diffusion of P along the boundary of a Σ7 (321)[$\bar{1}$11] symmetric tilt bicrystal of fcc Ir
functional: RPBE
remark: the same calculation in r2SCAN missed its lab check
substitutional P energy relative to the most stable P site there: 0.00 eV
relative energy of the substitutional P–vacancy pair on Ir sites, referenced to the most stable P state there: 0.85 eV
interstitial or interstitialcy P defect energy, with the most stable P state there as zero: 0.05 eV